- amorphous InGaZnO$_{4}$ generated with a cooling rate of 270 K/ps, O atom (bonded to 1 In and 3 Zn; 2.89 Å from the defect) at interstitial H (charge -1; as a hydroxyl; nearest metals Ga at 2.4 Å, In at 2.5 Å, Zn at 2.6 Å, In at 2.7 Å and Zn at 2.7 Å): DFT-r2SCAN (remark: such values missed their lab check; a learned potential made the glass; it may ionize in a larger cell; metals trap two of the electrons, and in HSE06 such forms are almost never as stable as charge +1; includes a lasting rearrangement of the glass) ¹⁷O quadrupole coupling constant (C_Q) 2.15 MHz, η$_{Q}$ 0.56
- amorphous ternary oxide containing indium and zinc in a mole ratio of 1 to 1, O atom (bonded to 2 In and 2 Zn; 2.87 Å from the defect) at an O vacancy holding one H (charge +1; as H on metal; the missing O was bonded to 3 In and 1 Zn; nearest metals Zn at 2.0 Å, In at 2.2 Å, In at 2.2 Å, In at 2.7 Å and Zn at 3.3 Å): LAK on r2SCAN geometries (remark: such values missed their lab check; a learned potential made the glass; the sign means little, as η is near 1) ¹⁷O quadrupole coupling constant (C_Q) -1.11 MHz